Calculated properties

Calculations on a neutral Ni-site vacancy (VNi) (next to 1 Hf, 12 Ni and 1 P) in HfNi₁₁P (space group C2/m, no. 12) (cell size N_atoms = 26) with hybrid DFT (HSE06) yield an electronic density of states near the Fermi level (within about 0.4 eV) of 0.671 states/eV per atom. With BEEF-vdW, we obtain for a neutral S vacancy (site 2 of 2) in Pt3TeS2Se3 (space group Cm) (27-atom cell) an electronic density of states near the Fermi level (within about 0.4 eV) of 0.297 states/eV per atom. Calculations on Sc₄SbS₂ (space group P2₁/m, no. 11) with vdW-DF-cx yield an electronic density of states near the Fermi level (within about 0.4 eV) of 0.603 states/eV per atom. Calculations on a neutral As-site vacancy (VAs) in YNbAsO (space group P4/nmm, no. 129) (cell size N_atoms = 32) with DFT (r2SCAN) yield an electronic density of states near the Fermi level (within about 0.4 eV) of 0.375 states/eV per atom.